KSnVSe4 [Pm], 119Sn nuclear gamma resonance (NGR) spectrum; r2SCAN+rVV10; isomer shift (IS) at the Sn site relative to CaSnO3 or SnO2 1.55 mm/s; Sn quadrupole splitting -0.18 mm/s; EFG tensor eigenvalue V_zz for Sn 2.16 ×10²¹ V/m²; η_Q(Sn) 0.20
MgIrPdSn [F-43m], 119Sn nuclear gamma resonance (NGR) spectrum; r2SCAN meta-GGA; isomer shift (IS) at the Sn site relative to CaSnO3 or SnO2 1.20 mm/s; Sn quadrupole splitting 0.00 mm/s
In15SnBi4 [P4/mmm], 119Sn nuclear gamma resonance (NGR) spectrum; r2SCAN+rVV10; isomer shift (IS) at the Sn site relative to CaSnO3 or SnO2 2.78 mm/s; Sn quadrupole splitting 0.25 mm/s; EFG tensor eigenvalue V_zz for Sn -3.07 ×10²¹ V/m²; η_Q(Sn) 0.00
Na6Sn2Se7 [C2/c], 119Sn nuclear gamma resonance (NGR) spectrum; r2SCAN+rVV10; isomer shift (IS) at the Sn site relative to CaSnO3 or SnO2 1.49 mm/s; Sn quadrupole splitting -0.65 mm/s; EFG tensor eigenvalue V_zz for Sn 7.75 ×10²¹ V/m²; η_Q(Sn) 0.16
La5Sn2NTe [P4/mmm], 119Sn nuclear gamma resonance (NGR) spectrum; r2SCAN+rVV10; isomer shift (IS) at the Sn site relative to CaSnO3 or SnO2 1.84 mm/s; Sn quadrupole splitting 0.01 mm/s; EFG tensor eigenvalue V_zz for Sn -0.14 ×10²¹ V/m²; η_Q(Sn) 0.00
SnAs4Te7 [P-3m1], 119Sn Mössbauer spectrum; r2SCAN+rVV10; isomer shift (IS) at the Sn site relative to CaSnO3 or SnO2 3.32 mm/s; Sn quadrupole splitting -0.03 mm/s; EFG tensor eigenvalue V_zz for Sn 0.30 ×10²¹ V/m²; η_Q(Sn) 0.00
PtInSn [F-43m], 119Sn nuclear gamma resonance (NGR) spectrum; r2SCAN meta-GGA; isomer shift (IS) at the Sn site relative to CaSnO3 or SnO2 1.94 mm/s; Sn quadrupole splitting 0.00 mm/s
Ag2SnSbSe4 [I4/mmm], 119Sn nuclear gamma resonance (NGR) spectrum; r2SCAN+rVV10; isomer shift (IS) at the Sn site relative to CaSnO3 or SnO2 3.15 mm/s; Sn quadrupole splitting 0.27 mm/s; EFG tensor eigenvalue V_zz for Sn -3.26 ×10²¹ V/m²; η_Q(Sn) 0.00
Cs2Cu3SnF12 [P21/c], 119Sn nuclear gamma resonance (NGR) spectrum; r2SCAN meta-GGA; isomer shift (IS) at the Sn site relative to CaSnO3 or SnO2 -0.22 mm/s; Sn quadrupole splitting -0.19 mm/s; EFG tensor eigenvalue V_zz for Sn 2.23 ×10²¹ V/m²; η_Q(Sn) 0.25
Ca2Pd3Sn2 [C2/m], 119Sn nuclear gamma resonance (NGR) spectrum; r2SCAN meta-GGA; isomer shift (IS) at the Sn site relative to CaSnO3 or SnO2 1.88 mm/s; Sn quadrupole splitting 0.70 mm/s; EFG tensor eigenvalue V_zz for Sn -7.88 ×10²¹ V/m²; η_Q(Sn) 0.70
half-Heusler TaCoSn [F-43m], 119Sn Mössbauer spectrum; r2SCAN meta-GGA; isomer shift (IS) at the Sn site relative to CaSnO3 or SnO2 1.37 mm/s; Sn quadrupole splitting 0.00 mm/s
YSc2Sn [P4/mmm], 119Sn nuclear gamma resonance (NGR) spectrum; r2SCAN meta-GGA; isomer shift (IS) at the Sn site relative to CaSnO3 or SnO2 1.59 mm/s; Sn quadrupole splitting -0.33 mm/s; EFG tensor eigenvalue V_zz for Sn 3.95 ×10²¹ V/m²; η_Q(Sn) 0.00
Li5SnAs3 [C2/c], 119Sn nuclear gamma resonance (NGR) spectrum; r2SCAN meta-GGA; isomer shift (IS) at the Sn site relative to CaSnO3 or SnO2 1.88 mm/s; Sn quadrupole splitting 1.25 mm/s; EFG tensor eigenvalue V_zz for Sn -13.5 ×10²¹ V/m²; η_Q(Sn) 0.89
Ba2SnBi2 [Cmc21], 119Sn nuclear gamma resonance (NGR) spectrum; r2SCAN+rVV10; isomer shift (IS) at the Sn site relative to CaSnO3 or SnO2 2.47 mm/s; Sn quadrupole splitting 1.04 mm/s; EFG tensor eigenvalue V_zz for Sn -12.6 ×10²¹ V/m²; η_Q(Sn) 0.02
La5AgSn2 [I4/mmm], 119Sn nuclear gamma resonance (NGR) spectrum; r2SCAN meta-GGA; isomer shift (IS) at the Sn site relative to CaSnO3 or SnO2 1.90 mm/s; Sn quadrupole splitting -0.74 mm/s; EFG tensor eigenvalue V_zz for Sn 8.59 ×10²¹ V/m²; η_Q(Sn) 0.45
Ta5GaAlSn [Fmmm], 119Sn Mössbauer spectrum; r2SCAN meta-GGA; isomer shift (IS) at the Sn site relative to CaSnO3 or SnO2 1.46 mm/s; Sn quadrupole splitting -0.84 mm/s; EFG tensor eigenvalue V_zz for Sn 9.80 ×10²¹ V/m²; η_Q(Sn) 0.44
SrCaSn(PO4)2 [P21/m], 119Sn nuclear gamma resonance (NGR) spectrum; r2SCAN meta-GGA; isomer shift (IS) at the Sn site relative to CaSnO3 or SnO2 2.94 mm/s; Sn quadrupole splitting 2.68 mm/s; EFG tensor eigenvalue V_zz for Sn -32.4 ×10²¹ V/m²; η_Q(Sn) 0.03
La8Sn2Ge [C2/m], 119Sn nuclear gamma resonance (NGR) spectrum; r2SCAN meta-GGA; isomer shift (IS) at the Sn site relative to CaSnO3 or SnO2 1.83 mm/s; Sn quadrupole splitting 0.49 mm/s; EFG tensor eigenvalue V_zz for Sn -5.41 ×10²¹ V/m²; η_Q(Sn) 0.78
Ba5Sn2Bi5 [C2/m], 119Sn Mössbauer spectrum; r2SCAN+rVV10; isomer shift (IS) at the Sn site relative to CaSnO3 or SnO2 2.43 mm/s; Sn quadrupole splitting 1.54 mm/s; EFG tensor eigenvalue V_zz for Sn -18.3 ×10²¹ V/m²; η_Q(Sn) 0.27
Ni2SnP [Pnma], 119Sn Mössbauer spectrum; r2SCAN meta-GGA; isomer shift (IS) at the Sn site relative to CaSnO3 or SnO2 2.02 mm/s; Sn quadrupole splitting -1.29 mm/s; EFG tensor eigenvalue V_zz for Sn 14.5 ×10²¹ V/m²; η_Q(Sn) 0.69
Y2Ga2Sn [Cmmm], 119Sn nuclear gamma resonance (NGR) spectrum; r2SCAN meta-GGA; isomer shift (IS) at the Sn site relative to CaSnO3 or SnO2 1.85 mm/s; Sn quadrupole splitting -0.90 mm/s; EFG tensor eigenvalue V_zz for Sn 10.2 ×10²¹ V/m²; η_Q(Sn) 0.63
Pb2SnS3 [Imm2], 119Sn nuclear gamma resonance (NGR) spectrum; r2SCAN+rVV10; isomer shift (IS) at the Sn site relative to CaSnO3 or SnO2 3.84 mm/s; Sn quadrupole splitting 0.07 mm/s; EFG tensor eigenvalue V_zz for Sn -0.79 ×10²¹ V/m²; η_Q(Sn) 0.86
Au4AlSn [C2/m], 119Sn nuclear gamma resonance (NGR) spectrum; r2SCAN meta-GGA; isomer shift (IS) at the Sn site relative to CaSnO3 or SnO2 2.39 mm/s; Sn quadrupole splitting 0.97 mm/s; EFG tensor eigenvalue V_zz for Sn -11.0 ×10²¹ V/m²; η_Q(Sn) 0.67
Ca4In3Sn [P4/mmm], 119Sn nuclear gamma resonance (NGR) spectrum; r2SCAN meta-GGA; isomer shift (IS) at the Sn site relative to CaSnO3 or SnO2 2.25 mm/s; Sn quadrupole splitting 0.25 mm/s; EFG tensor eigenvalue V_zz for Sn -3.06 ×10²¹ V/m²; η_Q(Sn) 0.00